First-principles data

According to HSE06 on r2SCAN+rVV10 geometries, hexagonal layered ZnO with the atomic layers fixed flat (pinned to the wurtzite polymorph's (0001) surface mesh, biaxial in-plane strain of +2%) (remark: not checked against measurements) has a ΔE relative to the wurtzite film of 190.6 meV per formula unit.
At the DFT (r2SCAN) level, layered hexagonal AlN alloyed with In (8.33% of the cation sublattice), flat layers imposed (wz (0001) in-plane lattice, ε∥ = +3%, 1 SQS, Al44In4N48) (remark: not checked against measurements) shows a ΔE relative to the wurtzite film of 266.7 meV per formula unit.